First-principles data

Crystal	Space group	Functional	Remark	Net moment [μB/atom]
LiTcAs	#129	r2SCAN meta-GGA	the magnetic order is undecided	0.0
LuCoAl2	Cmcm	r2SCAN meta-GGA	-	0.0